DFT results

Compound; Symmetry; Theory; Remark; Result
tetragonal copper zinc silicon selenide; P4̄2₁m; DFT-r2SCAN; -; bulk modulus 70 GPa
Pd3Sn2S2; R-3m; DFT-r2SCAN; -; net magnetic moment μ 0.00 Bohr magnetons per atom
monoclinic CaMnNbO₆Y; Pc; DFT-HSE06; -; "theoretical direct band gap 3.35 eV; theoretical band gap including spin-orbit coupling 3.35 eV"
orthorhombic Fe₉MoSb₃; Ama2; DFT-r2SCAN; the magnetic order is undecided; net magnetic moment μ 1.78 Bohr magnetons per atom
tetragonal Co₅Pt₄(109) surface; I4/mmm; DFT-r2SCAN; -; surface formation energy 1.85 J/m^2
triclinic Cs₄Ni₂STe₅; P1; DFT-HSE06; -; "theoretical direct band gap 1.56 eV; theoretical band gap including spin-orbit coupling 1.54 eV"
Ca2BiMnO6; Cmc21; DFT-HSE06; -; "theoretical direct band gap 3.30 eV; volumetric mass density 4.97 g/cm3; energy relative to the most stable decomposition products 33 meV per atom"
orthorhombic manganese tetraboride; Pnnm; DFT-r2SCAN; -; net magnetic moment μ 0.00 Bohr magnetons per atom